Simulation summary

D019 Fe3Ge (ε_[0001] = +1.2%, uniaxial) was studied in PET-OMat-S (machine-learned potential), where its strain energy equals 1.160 meV/atom and its tension-positive uniaxial stress equals 2.535 GPa.
Within r²SCAN, Ag3LaGa2O6 (space group C2/m) (+2% uniaxial strain along [100], other dimensions held) is found to have a strain energy of 3.177 meV/atom and a tension-positive uniaxial stress of 3.565 GPa.
Within PET-OMAD-S (machine-learned potential), As4Te3 (space group R-3m) (under biaxial strain of +1.6% in the (0001) plane) is found to have a strain energy of 2.834 meV/atom and an average in-plane stress (σ_xx + σ_yy)/2 (tensile > 0) of 1.123 GPa.
SnGeSeTe (space group Pm) (+3% biaxial strain in the (001) plane, other dimensions held) was studied in rev-vdW-DF2, where its strain energy equals 10.52 meV/atom and its average in-plane stress (σ_xx + σ_yy)/2 (tensile > 0) equals 1.943 GPa.
Within r²SCAN, magnesium gallium tin nitride (MgGa2SnN4) (space group Pmm2) (ε = -3.6% along [010], all other strain components zero) is found to have a strain energy of 16.00 meV/atom and a tension-positive uniaxial stress of -11.28 GPa.
Within PET-MAD-S 1.6 (machine-learned potential), indium copper tin antimonide (In2Cu3SnSb3) (space group Cm) (ε_[010] = +1.5%, uniaxial) is found to have a strain energy of 0.364 meV/atom and a tension-positive uniaxial stress of 0.256 GPa.
Within PET-OMat-S (machine-learned potential), intermetallic PtAg (space group R-3m) (under biaxial strain of -0.5% in the (0001) plane) is found to have a strain energy of 0.720 meV/atom and an average in-plane stress (σ_xx + σ_yy)/2 (tensile > 0) of -1.417 GPa.
barium magnesium fluoride (Ba2MgF6) (space group I4/mmm) (+2.25% shear deformation between [001] and [100]) was studied in PET-OMat-S+D3(BJ) (machine-learned potential), where its strain energy equals 0.845 meV/atom and its shear stress τ equals 0.796 GPa.
copper iron aluminum oxide (Cu2FeAlO4) (space group P-3m1) (under biaxial strain of +1% in the (10-10) plane) was studied in PET-OMat-S (machine-learned potential), where its strain energy equals 2.520 meV/atom and its average in-plane stress (σ_xx + σ_yy)/2 (tensile > 0) equals 3.768 GPa.
MnFeCo3PtNi2 (space group P2/m) (+3.6% biaxial strain in the (001) plane, other dimensions held) was studied in PET-OMat-S (machine-learned potential), where its strain energy equals 36.96 meV/atom and its average in-plane stress (σ_xx + σ_yy)/2 (tensile > 0) equals 12.77 GPa.
Cd5BeS3Te3 (space group Cm) ((001) plane strained biaxially by -3.6%, remaining dimensions unchanged) was studied in SevenNet-l3i5+D3(BJ) (machine-learned potential), where its strain energy equals 26.48 meV/atom and its average in-plane stress (σ_xx + σ_yy)/2 (tensile > 0) equals -4.591 GPa.
Within GGA-PBEsol, BaLaCuS2Se (space group Cmcm) (under biaxial strain of -1.5% in the (100) plane) is found to have a strain energy of 3.593 meV/atom and an average in-plane stress (σ_xx + σ_yy)/2 (tensile > 0) of -1.376 GPa.